Computed values

We ran PBEsol on AlGaInN$_3$ (space group Pmm2) (Pmm2 configuration, 20% heteroatomic pairs) and found that its calculated band gap is 0.87 eV. When La$_4$SiGeBr$_4$ (space group P2/m) (strained +1.2% in shear between [100] and [010]) is calculated with HSE06+D3, the calculated band gap is 0.69 eV.